DFT results

formula & case & method & minimum non-bonding separation of adsorbate Si from surface Cl [angstrom] & largest adsorption-induced change in Si-Cl bond length [angstrom] & largest adsorption-induced change in Si-H bond length [angstrom] \\
\hline
SiH$_{2}$Cl$_{2}$ adsorbed on Cu(100) with 0.5 ML Cl in fourfold hollow sites, c(2×2) & non-dissociative adsorption, θ = 0.99 nm⁻² & r2SCAN+rVV10 & 3.64 & 0.002 & -0.001 \\